With r²SCAN+rVV10, we obtain for the band of the antisymmetric deformation of CH3 bonded to N (4 modes per cell) at the reacting site before the step O-H* + O-SiMe2(NMe2)* → (O)2SiMe2* + HNMe2 (earlier: SiMe2(NMe2)2 binds at O-H and loses NMe2 as HNMe2) on a-InGaZnO4 terminated by OH at an areal density of 6.9 nm⁻² (1.2 nm² per periodic cell) (remark: such values missed their lab check in r2SCAN+rVV10; one small patch, and a learned potential made the glass) a harmonic wavenumber of the band's lowest mode of 1465 cm-1 and a harmonic wavenumber of the band's highest mode of 1505 cm-1. Calculations on the band of the rock of CH3 bonded to N (the 3rd highest in wavenumber of 4 such; 3 modes per cell) at the reacting site after the step N-H* + Hf(NMe2)4 → N-Hf(NMe2)3* + HNMe2 on a-Si3N4 with 4.3 NH2 sites/nm² and 4.3 NH sites/nm² (1.2 nm² per periodic cell) with r²SCAN+rVV10 (remark: such values missed their lab check in r2SCAN+rVV10; one small patch, and a learned potential made the glass; the product may have lower forms) yield a harmonic wavenumber of the band's lowest mode of 1147 cm-1 and a harmonic wavenumber of the band's highest mode of 1163 cm-1. Calculations on the band of the bend of NH bonded to three Al (mixed with the bend of OH bonded to Al and Mo; the 2nd highest in wavenumber of 3 such; 2 modes per cell) at the reacting site after the step O-H* + MoO2Cl2 → O-MoO2Cl* + HCl on (10-10) surface of AlN with one OH group bonded to each outermost aluminum and one hydrogen atom to each outermost nitrogen (0.9 nm² per periodic cell) with r²SCAN+rVV10 (remark: the product may have lower forms) yield a harmonic wavenumber of the band's lowest mode of 945 cm-1 and a harmonic wavenumber of the band's highest mode of 955 cm-1. With r²SCAN+rVV10, we obtain for the band of the rock of CH3 bonded to Si (mixed with the antisymmetric Si-C stretch of CH3 bonded to Si; the 3rd highest in wavenumber of 3 such; 2 modes per cell) at the reacting site after the step S-H* + SiMe3(NMe2) → S-SiMe3* + HNMe2 on H2S-covered zinc-blende ZnS(110) (one molecule per topmost Zn, degree of dissociation into SH and H equal to 1/3) (1.2 nm² per periodic cell) (remark: the product may have lower forms) a harmonic wavenumber of the band's lowest mode of 680 cm-1 and a harmonic wavenumber of the band's highest mode of 692 cm-1. Calculations on the band of the rock of CH2 bonded to C and N (mixed with the rock of CH3 bonded to C; 2 modes per cell) at the reacting site after the step Si-H* + Hf(NEtMe)4 → Si-Hf(NEtMe)3* + HNEtMe on hydrogen-terminated Si0.5Ge0.5(100) (2×1 reconstruction, one hydrogen atom at each end of every dimer) (1.2 nm² per periodic cell) with r²SCAN+rVV10 (remark: one random arrangement of the alloy; the product may have lower forms) yield a harmonic wavenumber of the band's lowest mode of 797 cm-1 and a harmonic wavenumber of the band's highest mode of 809 cm-1. Calculations on the band of the umbrella of CH3 bonded to Si (3 modes per cell) at the reacting site before the step O-SiMe3* + AlMe2(OiPr) → O-AlMe(OiPr)* + SiMe4 (earlier: SiMe3(NMe2) binds at O-H and loses NMe2 as HNMe2) on hydroxylated α-cristobalite SiO2(101) (single silanols, 4.9 OH/nm²) (1.6 nm² per periodic cell) with r²SCAN+rVV10 (remark: such values missed their lab check in r2SCAN+rVV10) yield a harmonic wavenumber of the band's lowest mode of 1268 cm-1 and a harmonic wavenumber of the band's highest mode of 1279 cm-1. With r²SCAN+rVV10, we obtain for the band of the W-O stretch of O bonded to C and W (mixed with the symmetric W-C stretch of C bonded to Mo, O and three W; 2 modes per cell) at the reacting site after the step Mo(CO)6 → Mo(CO)5* + CO* on W(110) (clean) (1.1 nm² per periodic cell) (remark: such values missed their lab check in r2SCAN+rVV10; the product may have lower forms) a harmonic wavenumber of the band's lowest mode of 344 cm-1 and a harmonic wavenumber of the band's highest mode of 372 cm-1. Calculations on the band of the O-H stretch of hydrogen-bonded OH bonded to three Mg (3 modes per cell) at the reacting site after the step O-H* + HfCl4 → O-HfCl3* + HCl on hydroxylated MgO(111), with 13.1 bridging OH per nm² (0.9 nm² per periodic cell) with r²SCAN+rVV10 (remark: such values missed their lab check in r2SCAN+rVV10; the product may have lower forms) yield a harmonic wavenumber of the band's lowest mode of 3711 cm-1, a harmonic wavenumber of the band's highest mode of 3723 cm-1, a harmonic wavenumber (as seen by a field normal to the surface) of 3722 cm-1 and a harmonic wavenumber (as seen by a field parallel to the surface) of 3713 cm-1. With r²SCAN+rVV10, we obtain for the band of the antisymmetric deformation of CH3 bonded to Pt (6 modes per cell) at the reacting site after the step Pt(MeCp)Me3 → C9H15Pt* + H* (Pt(MeCp)Me3 dissociates at a C-H bond of the ring's methyl) on Ir(111) (clean) (1.0 nm² per periodic cell) (remark: such values missed their lab check in r2SCAN+rVV10; the product may have lower forms) a harmonic wavenumber of the band's lowest mode of 1431 cm-1 and a harmonic wavenumber of the band's highest mode of 1458 cm-1. With r²SCAN+rVV10, we obtain for the band of the umbrella of CH3 bonded to Si (3 modes per cell) at the reacting site after the step SiMe3(NMe2) → SiMe3* + NMe2* on Au(111) (clean) (1.2 nm² per periodic cell) (remark: such values missed their lab check in r2SCAN+rVV10; the real surface's full reconstruction is left out; the product may have lower forms) a harmonic wavenumber of the band's lowest mode of 1241 cm-1 and a harmonic wavenumber of the band's highest mode of 1254 cm-1. With r²SCAN+rVV10, we obtain for the band of the umbrella of CH3 bonded to Si (3 modes per cell) at the reacting site after the step O-H* + SiMe3(NMe2) → O-SiMe3* + HNMe2 on Si(111), with one OH on each top Si atom (1.2 nm² cell) (remark: an idealized termination; the product may have lower forms) a harmonic wavenumber of the band's lowest mode of 1260 cm-1, a harmonic wavenumber of the band's highest mode of 1270 cm-1, a harmonic wavenumber (as seen by a field normal to the surface) of 1270 cm-1 and a harmonic wavenumber (as seen by a field parallel to the surface) of 1261 cm-1. With r²SCAN+rVV10, we obtain for the band of the O-H stretch of weakly hydrogen-bonded OH bonded to two Hf (the higher in wavenumber of 2 such; 2 modes per cell) at the reacting site before the step O-H* + O-HfCl3* → (O)2HfCl2* + HCl (earlier: HfCl4 binds at O-H and loses Cl as HCl) on a-HfO2 terminated by OH at an areal density of 6.7 nm⁻² (1.2 nm² per periodic cell) (remark: such values missed their lab check in r2SCAN+rVV10; one small patch, and a learned potential made the glass) a harmonic wavenumber of the band's lowest mode of 3732 cm-1, a harmonic wavenumber of the band's highest mode of 3750 cm-1 and a harmonic wavenumber (as seen by a field normal to the surface) of 3749 cm-1. With r²SCAN+rVV10, we obtain for the band of the Hf-Cl stretch of Cl bonded to Hf (mixed with the motion of the slab's own bonds; 2 modes per cell) at the reacting site after the step HfCl4 → HfCl3* + Cl* on bare α-Al2O3(0001) (1.4 nm² cell) (remark: such values missed their lab check in r2SCAN+rVV10; other bonds also changed, which the equation doesn't show; the product may have lower forms; less sure, as it couples to atoms that were held) a harmonic wavenumber of the band's lowest mode of 379 cm-1, a harmonic wavenumber of the band's highest mode of 399 cm-1, a harmonic wavenumber (as seen by a field normal to the surface) of 383 cm-1 and a harmonic wavenumber (as seen by a field parallel to the surface) of 388 cm-1. With r²SCAN+rVV10, we obtain for the band of the antisymmetric Rh-O stretch of O bonded to three Rh (4 modes per cell) at the reacting site after the step O2 → O* + O* (O2 dissociates at its O-O bond) on Rh(111) (clean) (1.0 nm² per periodic cell) (remark: such values missed their lab check in r2SCAN+rVV10; the product may have lower forms) a harmonic wavenumber of the band's lowest mode of 386 cm-1 and a harmonic wavenumber of the band's highest mode of 405 cm-1. With r²SCAN+rVV10, we obtain for the band of the symmetric Ru-O stretch of O bonded to three Ru (4 modes per cell) on Ru(0001) + 1/4 ML O (hcp hollows, 2×2) (1.0 nm² per periodic cell) (remark: such values missed their lab check in r2SCAN+rVV10) a harmonic wavenumber of the band's lowest mode of 520 cm-1 and a harmonic wavenumber of the band's highest mode of 539 cm-1. With r²SCAN+rVV10, we obtain for the band of the umbrella of CH3 bonded to C (mixed with the wag of CH2 bonded to C and N; 4 modes per cell) at the reacting site after the step Hf(NEtMe)4 → Hf(NEtMe)3* + NEtMe* on bare buckled-dimer Ge(100)-p(2×2) surface (1.3 nm² per periodic cell) (remark: the product may have lower forms) a harmonic wavenumber of the band's lowest mode of 1360 cm-1 and a harmonic wavenumber of the band's highest mode of 1400 cm-1.